Q: What does GGA-PBEsol give for Pb₂SnTiO₆ (P4/mmm) (remark: doubtful)?
A: The effective mass of electrons is 0.70 m₀.

Task: estimate the GGA-PBE result for NaLiTa₂O₆ (R3) (biaxially strained by -3% in the (10-10) plane) (remark: doubtful).
Answer: effective mass of electrons 0.73 m₀

Task: estimate the PBE+D3(BJ) result for an isolated sheet of ordered Ge₀.₅Sn₀.₅I₂.
Answer: effective mass of electrons 0.26 m₀

Task: estimate the r²SCAN result for NbVMoO₈ (Cm) (uniaxial strain ε = -1% along [001]).
Answer: effective mass of electrons 1.15 m₀

Task: estimate the mBJ result for chalcopyrite zinc silicon arsenide (I-42d) (remark: doubtful).
Answer: effective mass of electrons 0.34 m₀

Task: estimate the GGA-PBEsol result for HFeO₂ (P-1) (under an applied pressure of 4 GPa) (remark: doubtful).
Answer: effective mass of electrons 4.75 m₀

Q: What does GGA-PBEsol give for yttrium orthoaluminate (YAlO₃) (R32)?
A: The effective mass of electrons is 0.48 m₀.

Q: What does GGA-PBEsol give for 27R-SiC (R3m) (-1.6% uniaxial strain along [11-20])?
A: The effective mass of electrons is 0.39 m₀.
Experimentally, unstrained SiC (α, wurtzite, P63mc) has an electron mass of 0.6 m_e.

Task: estimate the GGA-PBE result for BaYbPCl (R3m).
Answer: effective mass of electrons 0.48 m₀

Task: estimate the r²SCAN result for NaAuRe₂O₈ (I-4) (under an applied pressure of 1.5 GPa).
Answer: effective mass of electrons 0.84 m₀

Task: estimate the GGA-PBEsol result for ordered Mg₀.₇₅Cd₀.₂₅O (Pm-3m).
Answer: effective mass of electrons 0.25 m₀

Q: What does GGA-PBE give for ordered Sn₀.₇₅Si₀.₂₅C (P-43m) (biaxially strained by +1% in the (001) plane) (remark: doubtful: the k-points may have missed a band edge, or a crossing of bands)?
A: The effective mass of electrons is 0.40 m₀.